With HSE06, we obtain for the $\mathrm{In_{Si}}$–$\mathrm{Si_{i}}$ center in diamond cubic silicon (Fd-3m) (charge 0, spin 1/2, about Cs symmetry, nucleus: Si with 4 Si at 2.35 to 2.40 Å, 2.73 Å from the atom with the most spin) (remark: probably depends on the cell's size) a Voronoi spin population of the atom of 0.032 electrons, a spin-up minus spin-down p occupation in the atom's PAW sphere of -0.002 electrons and an integrated d spin density inside the atomic PAW sphere of 0.006 electrons.